compound, case, method, remark, result
interstitial H in a stack of monoclinic HfO2(010) between Mo(110) electrodes with 5.6 more O per nm², "10.4 Å from the electrode's outer plane at interface 2, in the monoclinic HfO2, 9.4×10¹³ per cm²", HSE06, one site in one model; only one void was searched; not checked against measurements, "formation energy with E_F at the electrode Fermi level, relative to H2 molecules 1.45 eV"
an O vacancy in a stack of amorphous HfO2 between W(110) electrodes, "9.6 Å from the electrode's outer plane at interface 1, in the amorphous HfO2, at a site bonded to 2 Hf, 8.8×10¹³ per cm²", LAK, one site in one model; only metastable here; not checked against measurements, "formation energy with E_F at the electrode Fermi level, relative to O2 molecules 6.44 eV; reaction energy for O scavenging from this site by the electrode, interstitial incorporation in its interior (negative = exothermic) 7.10 eV; O transfer energy from this site to the nearer interface (negative = favourable) 2.14 eV"
Al_Hf in the TiN(001)/m-HfO2(010)/TiN(001) stack, "in m-HfO2, 5.7 Å from the outermost atomic plane of the electrode at interface 1, coordinated by 6 O, 9.4×10¹³ cm⁻²", r2SCAN, one site in one model; includes another atom's leaving its site; includes a wider rearrangement of the stack; not checked against measurements, ΔH_f at the electrode Fermi level vs. fcc Al and hcp Hf 0.21 eV
N vacancy in a stack of monoclinic ZrO2(010) sandwiched between TiN(001) electrodes, "6-fold Ti-coordinated site in the electrode, 4.2 Å from interface 1, 9.2×10¹³ cm⁻²", HSE06, one site in one model; not checked against measurements, "formation energy with E_F at the electrode Fermi level, relative to N2 molecules 2.28 eV"